Calculated properties

Formula; Space group; Case; Functional; Result; measured
diamond cubic tin (110) surface; -; d_slab = 9.2 Å, hydrogen termination; DFT-LDA; E_vac − E_CBM 3.70 eV; -
dimolybdenum nitride (11-20) surface; R-3m, No. 166; 4.4 Å thick film; DFT (PBE); work function 3.97 eV; Mo2N (phase not stated): work function = 5.33 eV
Sc7InN8; C2/m, No. 12; neutral Li_i, periodic cell with 32 atoms; DFT (PBE); "computed largest energy gap near the Fermi level 0.558 eV; computed HOMO-LUMO gap 0.000 eV"; -
molybdenum mononitride; P6_3/mmc, No. 194; -; DFT (PBEsol); average DOS within approximately ±0.4 eV of the Fermi level 0.423 states/eV per atom; -
Al2AsSb; P3m1, No. 156; -; BLYP+D4; "computed largest energy gap near the Fermi level 0.483 eV; computed HOMO-LUMO gap 0.483 eV"; -
ZrSnSe4; P2/m; -; PBE+D3(BJ); mean spacing of neighbouring layers 5.968 Å; -
MgCdZn2O4; Cm, No. 8; -; DFT (PBEsol); "direction-averaged hole mass mh (harmonic mean) 0.498 m_0; isotropic shear modulus μ (Hill approximation) 32.17 GPa; E_Hill 88.90 GPa"; -
HfMo2Si6; C222; -; PET-OMAD-S (machine-learned potential); volume per atom 14.0 Å^3/atom; -